Computed values

PBE0-D3(BJ)//ωB97X-D3(BJ) predicts that the gas-phase DI channel e⁻ + MoOF4 → 2e⁻ + MoOF3⁺ + F (remark: not checked against measurements) has a 0 K thermochemical limit for the reaction of 13.41 eV.
B2GP-PLYP-D3(BJ)//ωB97X-D3(BJ) gives electron-impact dissociative attachment of TiOF gas forming TiO and F⁻ (remark: not checked against measurements) a 0 K thermochemical limit for the reaction of 2.44 eV.
PBE0-D3(BJ)//ωB97X-D3(BJ) gives e + CH3CF2 → CH3 + CF2+ + 2e (dissociative ionization, gas phase) (parent molecule: 1,1-difluoroethyl radical) (remark: not checked against measurements) a 0 K thermochemical limit for the reaction of 13.93 eV.
CCSD(T)//ωB97X-D3(BJ) predicts that the reaction CH2FI(g) + e⁻ → CH2F⁻(g) + I(g) (remark: not checked against measurements) has a 0 K thermochemical limit for the reaction of 2.03 eV.
r2SCAN-D4//ωB97X-D3(BJ) predicts that the gas-phase dissociative ionization e⁻ + InMeBr2 → InBr2 + CH3⁺ + 2 e⁻ (remark: not checked against measurements) has a 0 K thermochemical limit for the reaction of 12.48 eV.
ωB97M-V//ωB97X-D3(BJ) predicts that the gas-phase dissociative ionization e⁻ + CH2ClI → CH2Cl + I⁺ + 2 e⁻ has a 0 K thermochemical limit for the reaction of 12.35 eV.
ωB97M-V//ωB97X-D3(BJ) predicts that the gas-phase dissociative ionization e⁻ + MoCp2Br → MoCp2⁺ + Br + 2 e⁻ (remark: not checked against measurements) has a 0 K thermochemical limit for the reaction of 8.74 eV.
B2GP-PLYP-D3(BJ)//ωB97X-D3(BJ) gives the gas-phase ion-pair formation e⁻ + IrMeCl3 → IrCl3⁻ + CH3⁺ + e⁻ (remark: not checked against measurements; a ground state's spin is unsure) a 0 K thermochemical limit for the reaction of 8.76 eV.
r2SCAN-D4//ωB97X-D3(BJ) predicts that ion-pair production in the gas phase (e + IrOI2 → IrOI⁺ + I⁻ + e) (remark: not checked against measurements; a ground state's spin is unsure) has a 0 K thermochemical limit for the reaction of 8.58 eV.
r2SCAN-D4//ωB97X-D3(BJ) predicts that the gas-phase ion-pair formation e⁻ + Ni(allyl)2 → Ni(allyl)⁺ + allyl⁻ + e⁻ (remark: not checked against measurements) has a 0 K thermochemical limit for the reaction of 9.93 eV.
r2SCAN-D4//ωB97X-D3(BJ) predicts that the reaction GeBr2I(g) + e⁻ → GeBrI⁻(g) + Br(g) (remark: not checked against measurements) has a 0 K thermochemical limit for the reaction of -0.03 eV.
PBE0-D3(BJ)//ωB97X-D3(BJ) gives electron-impact dissociative attachment of SnCl3Br gas forming SnCl3 and Br⁻ (remark: not checked against measurements) a 0 K thermochemical limit for the reaction of -0.28 eV.
ωB97M-V//ωB97X-D3(BJ) predicts that the reaction NbF5(g) + e⁻ → NbF4⁻(g) + F(g) (remark: not checked against measurements) has a 0 K thermochemical limit for the reaction of 3.57 eV.
B2GP-PLYP-D3(BJ)//ωB97X-D3(BJ) gives the gas-phase dissociative electron attachment e⁻ + Si(O)Me2 → Si(O)Me⁻ + CH3 (remark: not checked against measurements) a 0 K thermochemical limit for the reaction of 1.74 eV.
ωB97M-V//ωB97X-D3(BJ) gives dissociative ionization of gaseous RuH2 into RuH + H⁺ + 2 e⁻ by electron impact (remark: not checked against measurements) a 0 K thermochemical limit for the reaction of 16.07 eV.
B2GP-PLYP-D3(BJ)//ωB97X-D3(BJ) gives electron-impact dissociative attachment of BeH2 gas forming BeH and H⁻ (remark: not checked against measurements) a 0 K thermochemical limit for the reaction of 3.36 eV.